{"compound": "adlayer of CH3O on Al-terminated D023-ZrAl3(110)", "system": "1.47 nm² cell", "method": "RPBE//rev-vdW-DF2", "remark": "not checked against measurements; the surface itself rearranges; may be far too high, as forms that rebuild the surface were set aside", "mean formation energy per adsorbate (11.6 per nm², against CH4(g), H2O(g) and H2(g)) [eV]": 0.87, "mean formation energy per adsorbate (12.9 per nm², against CH4(g), H2O(g) and H2(g)) [eV]": 1.10}
{"compound": "an adlayer of CN on Al-terminated Ni2Al3(10-11)", "system": "1.21 nm² cell", "method": "rev-vdW-DF2", "remark": "not checked against measurements", "mean formation energy per adsorbate (0.8 per nm², against CH4(g), NH3(g) and H2(g)) [eV]": 1.68, "mean formation energy per adsorbate (4.1 per nm², against CH4(g), NH3(g) and H2(g)) [eV]": 1.87, "mean formation energy per adsorbate (5.8 per nm², against CH4(g), NH3(g) and H2(g)) [eV]": 2.01, "mean formation energy per adsorbate (8.3 per nm², against CH4(g), NH3(g) and H2(g)) [eV]": 2.32}
{"compound": "adlayer of acac on Al/Cu-terminated η2-CuAl(001) (axes b < c < a)", "system": "1.23 nm² cell, acac: acetylacetonate", "method": "r²SCAN+rVV10//rev-vdW-DF2", "remark": "not checked against measurements", "mean formation energy per adsorbate (0.8 per nm², against CH4(g), H2O(g) and H2(g)) [eV]": 3.45, "mean formation energy per adsorbate (1.6 per nm², against CH4(g), H2O(g) and H2(g)) [eV]": 3.47, "mean formation energy per adsorbate (2.4 per nm², against CH4(g), H2O(g) and H2(g)) [eV]": 3.49, "mean formation energy per adsorbate (3.2 per nm², against CH4(g), H2O(g) and H2(g)) [eV]": 3.69, "mean formation energy per adsorbate (4.1 per nm², against CH4(g), H2O(g) and H2(g)) [eV]": 4.07}